Computed values

formula	space group	system	experiment	theory	result
Ag7Sb	P-6m2	-	-	r²SCAN	mean atomic volume 18 Å3/atom
AsRhS	Pmn2₁, No. 31	-	AsRhS (phase not stated): band gap 1.2 eV	HSE	electronic band gap at the HSE06 level 0.87 eV
strontium yttrium tantalum oxide (Sr₂YTaO₆)	P2₁/c, No. 14	-	-	r²SCAN	lattice contribution to the thermal conductivity at 300 K, maximized over direction (Boltzmann equation, r2SCAN functional) 3.35 W/m-K; Λ50 at 300 K (phonon BTE, r2SCAN) 25.6 nm; direction-averaged phonon thermal conductivity of the isotopically pure crystal at 300 K from the Boltzmann transport equation with r2SCAN 3.14 W/m-K; relative weight of four-phonon processes in the scattering of heat-conducting phonons at 300 K (r2SCAN Boltzmann transport) 10 %
KNi₂In₉ intermetallic	P6/mmm, No. 191	-	-	r²SCAN	net magnetization 0.0 μB per atom
KSb4F13	I4/m	-	-	HSE	theoretical VBM–CBM gap 6.0 eV
Rb2NaInO3	Cmme	-	-	r²SCAN	conduction-band effective mass 0.36 m₀
monoclinic NbTe2	C2/m	-	-	r²SCAN+rVV10	photon-energy span of the hyperbolic band 0.00 eV; chroma C* 1; CIELAB lightness 70; CIELAB red–green component 1; b* (yellowness/blueness) 1; minimum principal-axis plasma energy ħω_p,min 1.21 eV
ZrTaTc₂ intermetallic	Fm3̄m, No. 225	-	-	r²SCAN	net magnetization 0.0 μB per atom
Ba₅O₄Te	Immm, No. 71	-	-	r²SCAN	mean atomic volume 26 Å3/atom
AsHfLiSi	P4/nmm, No. 129	-	-	r²SCAN	ΔEf -0.8 eV atom⁻¹
mercury tantalum oxide (Hg₂Ta₂O₇)	Fd3̄m, No. 227	-	-	r²SCAN, of the electrons alone, at long wavelengths	n_max − n_min 0.000; refractive index n 2.479
Ti3WC4	R-3m	-	-	PBEsol with the coupling to phonons	linear specific heat coefficient 7.71 mJ/(mol K²)
PbSb2O6-type CaO₆Sb₂	-	temperature: 300, carriers: electrons, doping: 19	-	r²SCAN	electron deformation potential 5.9 eV; high-frequency dielectric constant used as input to AMSET 3.4; static dielectric constant used in AMSET 8.9; effective PO phonon energy ħω_PO 59 meV; longitudinal modulus used as AMSET input 186 GPa
Sb₃SeTh₂	P4mm, No. 99	-	-	GGA-PBEsol	mean atomic volume 27 Å3/atom
lithium beryllium palladium bromide (LiBePdBr₅)	P2₁/m, No. 11	-	-	HSE	theoretical VBM–CBM gap 1.9 eV
Be2BrF3	Ima2	-	-	r²SCAN	mean atomic volume 17 Å3/atom